Computed values

3C-SiC (F-43m), C on Si's site next to N on C's site, 3C polytype, charge 0, C3v symmetry, local vibrational mode: the only one, mostly of atoms other than the defect's C and N, 2-fold degenerate, in a phonon gap by r2SCAN (remark: its lab check passed, but had no case like this) => harmonic wavenumber 717 cm-1
OH-terminated α-cristobalite SiO<sub>2</sub>(101) with 4.9 single Si-OH groups per nm², loss peak (mostly the O-H stretch of weakly hydrogen-bonded OH bonded to Si; the lower in wavenumber of 2 such) in the infrared difference spectrum (after less before, reacting groups only, field normal to the surface, 20 cm-1 line width) of the step O-H* + SiH3(NiPr2) → O-SiH3* + HNiPr2, 1.6 nm² cell by r2SCAN+rVV10 (remark: such values missed their lab check in r2SCAN+rVV10; the product may have lower forms) => harmonic wavenumber 3697 cm-1